Simulation summary

1. interstitial O in amorphous InGaZnO4 (cooled at 3 K/ps), at a site where it rests at charge 0 as a peroxide ion, with O bonded to Zn at 2.08 Å, Ga at 2.20 Å, Zn at 2.21 Å, and O bonded to Ga at 1.93 Å, In at 2.20 Å: DD-PBE0 (remark: a learned potential made the glass; not checked against measurements, and a related check on crystals missed; one site in one model; includes a lasting rearrangement of the glass) transition level below conduction band (0/-2) 1.45 eV, transition level above valence band (0/-2) 1.98 eV